Computed values

r2SCAN predicts that Ni$_{6}$Zn$_{5}$Ge (Cmmm) has a resistivity times mean free path along worst axis of 12.7 ×10⁻¹⁶ Ω m².